How well do first-principles methods describe ThNBr (P4/nmm)?

Lattice constant a. Calculations give 4.072 Å with r²SCAN and 4.066 Å with PBEsol. In the lab it is 4.11 Å (PbFCl type).

Lattice constant c. Calculations give 7.474 Å with PBEsol and 8.142 Å with r²SCAN. Experiment gives 7.468 Å (PbFCl type).